Ba-substituted Pbca Hf0.5Zr0.5O2 (antipolar orthorhombic), Ba/(all cations) = 3.12%, compensating O vacancy site fraction = 1.56%, coherent with the (001) plane of the polar phase at +3% biaxial strain, in its own most stable orientation, one SQS supercell (Zr16Hf15BaO63) by HSE06 on r2SCAN+rVV10 geometries (remark: not checked against measurements) => highest occupied level relative to that of the polar Pca2_1 film, aligned at the anions -0.20 eV, CBO with respect to the polar Pca21 film, aligned at the anions 0.14 eV
rutile germania (P42/mnm, tetragonal), Pt(Ge) defect by hybrid DFT (HSE06) => nearest-neighbour distance dNN of Pt (neighbour: O), charge +1 1.91 Å, off-centre displacement of the Pt atom at charge +1 0.01 Å, nearest-neighbour distance dNN of Pt (neighbour: O), charge 0 1.96 Å, off-centre displacement of the Pt atom at charge 0 0.01 Å
amorphous oxide of Ga and Zn in the atomic ratio 1:1, Ga atom (bonded to 4 O; to 5 O without the defect; 1.91 Å from the defect) at an O vacancy (charge 0; the missing O was bonded to 1 Ga and 3 Zn; nearest metals Zn at 1.5 Å, Zn at 1.6 Å, Zn at 1.9 Å, Ga at 1.9 Å and Zn at 3.7 Å) by DFT (r2SCAN) (remark: such values missed their lab check; a learned potential made the glass) => ⁷¹Ga NMR quadrupolar coupling parameter C_Q 15.2 MHz, EFG asymmetry parameter η 0.54
otherwise H-covered Si(110), band of the Si-H stretch of SiH bonded to three Si (2 modes per cell) beside the reacting site before the step SiH2Cl2(g) → SiH2Cl* + Cl* (at two bonded surface atoms (bare Ge and bare Ge)), 1.3 nm² cell by rev-vdW-DF2 => average length of the stretching bonds 1.509 Å
gas-phase abstraction from IrCl(CO)3 by SiCl3 to form Ir(CO)3 and SiCl4 by ωB97M-V//ωB97X-D3(BJ) (remark: this method missed its lab check on transition metals' reaction enthalpies; strong spin-orbit coupling is left out) => enthalpy of reaction at 298 K -73.1 kJ mol⁻¹, reaction Gibbs energy ΔrG at 100 °C and 1 bar -68.2 kJ mol⁻¹, reaction Gibbs energy ΔrG at 200 °C and 1 bar -67.2 kJ mol⁻¹, reaction Gibbs energy ΔrG at 300 °C and 1 bar -66.2 kJ mol⁻¹, reaction Gibbs energy ΔrG at 400 °C and 1 bar -65.3 kJ mol⁻¹
monoclinic zirconium dioxide, Y(Zr)-Y(Zr), charge -1, spin 1/2, about C1 symmetry, nucleus: Y with 7 O at 2.18 to 2.34 Å, part of the defect, 2.34 Å from the atom with the most spin by hybrid DFT (HSE06) (remark: this charge is never the stable one; the isotropic part lacks core polarization) => ⁸⁹Y hyperfine A-tensor eigenvalue of smallest magnitude 4.14 MHz, ⁸⁹Y HFC principal value (middle in magnitude) 4.28 MHz, largest-magnitude principal component of A(⁸⁹Y) 4.61 MHz
gas-phase dissociative ionization e⁻ + Pt(CO)2(py) → Pt(CO)(py) + CO⁺ + 2 e⁻, py: pyridine by r2SCAN-D4//ωB97X-D3(BJ) (remark: not checked against measurements) => thermodynamic threshold (T = 0 K) 14.73 eV
the reaction Co(iPr-amd)2* → Co(CH3CH(CH2)NC(CH3)NCH(CH3)CH3)(iPr-amd)* + H* on Co/Si-terminated CoSi(100) precovered with 5.1 Cl per nm², 1.56 nm² cell, iPr-amd: N,N'-diisopropylacetamidinate by harmonic transition-state theory on rev-vdW-DF2 (remark: this method missed its lab check on clean surfaces' barriers; includes a transfer of charge that depends on the cell, and is probably overstated; the surface itself rearranges; the layer rearranges into a higher form than its reference, and a lower one may exist; may be too fast, as any rise to the separated fragments isn't counted) => base-10 logarithm of the forward reaction rate constant in s⁻¹ at 200 °C -5.8, base-10 logarithm of the forward reaction rate constant in s⁻¹ at 300 °C -3.5, base-10 logarithm of the forward reaction rate constant in s⁻¹ at 400 °C -1.9
ZnO:Mo (P6₃mc) with [Mo] = 5.9×10²⁰ cm⁻³ (1.39% of Zn sites), periodically repeated neutral impurity with 3m point symmetry, at the pure host's r2SCAN lattice constants, SOC not included by LAK on r2SCAN geometries (remark: not checked against measurements) => CBM weight on Mo 0.8 %, CBM spin splitting (minority − majority) 0.014 eV
amorphous oxide of In and Ga in the atomic ratio 3:1, In atom (bonded to 6 O; to 7 O without the defect; 2.74 Å from the defect) at an O vacancy (charge 0; the missing O was bonded to 4 In; nearest metals In at 1.7 Å, In at 2.3 Å, In at 2.6 Å, In at 2.7 Å and Ga at 2.9 Å) by DFT (r2SCAN) (remark: such values missed their lab check, which had only other elements; a learned potential made the glass; it may ionize in a larger cell) => QCC C_Q for In-115 139 MHz, EFG asymmetry parameter η 0.78
bare Co(0001), O atom (bonded to C) of intact adsorbed CO, coverage 1.19 per nm² by PBEsol ΔSCF on r2SCAN+rVV10 geometries (remark: not checked against measurements) => ΔBE(O 1s) vs. O bonded to C in CO(g) (adsorbate-free surface work function Φ added) -6.88 eV
Ti diffusion along the Σ5 (001) twist grain boundary in bcc Mo by RPBE (remark: the same calculation in r2SCAN missed its lab check) => Q = E_f + Em along [310] (E_f = 0 if no defect must form) 2.52 eV, Q = E_f + Em along [-130] (E_f = 0 if no defect must form) 2.52 eV, activation energy in the easiest direction minus the bulk value -1.57 eV, lowest grain-boundary diffusion activation energy relative to bulk, including the segregation energy -1.45 eV